Simulation summary

* rhombohedral Hg (space group #166): r2SCAN+D3(BJ) DOS near EF (about ±0.2 eV) 0.272 states/eV per atom, average vF 12.78 10⁵ m/s
* rhombohedral KCd4P3 (space group #166), under biaxial strain of +3% in the (0001) plane, other dimensions fixed: DFT (PBEsol) nearest-neighbor distance averaged over all atoms 2.709 Å, minimum distance from Cd to its nearest neighbors 2.558 Å, distance from Cd to its farthest first-shell neighbor 2.777 Å